Calculated properties

Crystal, Symmetry, System, experiment, Method, Remark, Result
BeNaAs, "P6₃/mmc, no. 194", -, "a = 3.82, c = 8.948 Å (Ni2In type, X-ray diffraction), density 3.16 g/cm³ (Ni2In type, directly measured density)", r2SCAN, -, lattice parameter along the a axis 3.814 angstrom; length of lattice vector c 8.888 angstrom; mass per unit volume 3.171 g cm⁻³; avg. NN distance r_NN 2.511 angstrom; minimum first-shell coordination distance d_min of As 2.202 angstrom; distance from As to its farthest first-shell neighbor 2.202 angstrom
ilmenite-type MgGeO₃, "R3̄, no. 148", uniaxially strained by -1% along [11̄00], -, AM05, doubtful, m_h* (harmonic average over directions) 1.727 m0
SnCuU, "P6₃/mmc, no. 194", under biaxial strain of +1% in the (0001) plane, -, r2SCAN, -, "mean density of states in a window of roughly ±0.2 eV centred on E_F 0.822 states/eV per atom; spin polarization ratio near the Fermi energy 34.16 %; largest atomic spin magnetic moment 2.508 Bohr magnetons; ΔE vs. the undeformed cell 1.914 meV atom⁻¹; average in-plane normal stress (+ tensile, − compressive) 1.671 GPa"
Pd₅Ni₅Fe₂, "Pmm2, no. 25", "Pmm2 chemical order, 38% hetero-pairs", -, EAM (force field), -, ΔE relative to the Pmmm ordered structure (67% unlike pairs) -12.51 meV atom⁻¹
CuPtPTe₂, "Cmc2₁, no. 36", -, -, MACE-MPA-0 (machine-learned potential), -, lowest zone-center optical phonon frequency (negative if imaginary) 50.19 1/cm
ZrSiC₂, "P3m1, no. 156", under biaxial strain of +0.75% in the (0001) plane, -, rVV10, -, calculated min. direct gap 0.478 eV
Sn₅AuCo₄, "P4/mmm, no. 123", -, -, MS-PBEl, -, mean density of states in a window of roughly ±0.2 eV centred on E_F 0.536 states/eV per atom; spin polarization ratio near the Fermi energy -8.57 %; largest atomic spin magnetic moment 1.059 Bohr magnetons
PtCu₄Ag₂, "Imm2, no. 44", uniaxially strained by +3.6% along [100], -, optPBE-vdW, -, mean density of states in a window of roughly ±0.2 eV centred on E_F 0.311 states/eV per atom
Li3UO4, I4/mmm, -, -, r²SCAN+SOC, -, largest atomic spin magnetic moment 1.067 Bohr magnetons; highest atom-resolved orbital moment m_L in absolute value 0.501 Bohr magnetons
Co₆BaAs₂, "P4/mmm, no. 123", under biaxial strain of +2.4% in the (001) plane, -, SevenNet-0 (machine-learned potential), -, V/N 15.8 Å³/atom
Ni₃Zr₂, "Cmce, no. 64", -, -, HSE06, -, compression modulus 159 GPa
HfBa₂O₄, "I4/mmm, no. 139", under biaxial strain of -0.5% in the (110) plane, -, PBEsol, -, strain component in the direction normal to (110) 0.367 %
Bi₂Eu₂Yb₂O, "I4/mmm, no. 139", -, -, rMS-RPBEl, 4f moments left out, spin polarization ratio near the Fermi energy 98.79 %; largest atomic spin magnetic moment 6.637 Bohr magnetons
TiBi2Sb, Cmc21, -, -, HSE06, -, calculated electronic band gap 0.00 eV
Sc₅SiTe₄, "I4/m, no. 87", under biaxial strain of +3% in the (001) plane, -, PBEsol, -, V/N 24.8 Å³/atom
RuCo, "P3̄m1, no. 164", -, -, PET-OMat-S (machine-learned potential), doubtful: the cell is unstable against strain in DFT, elastic constant C11 342.2 GPa; elastic constant C12 174.2 GPa; elastic constant C13 121.2 GPa; elastic constant C33 416.8 GPa; elastic constant C44 21.60 GPa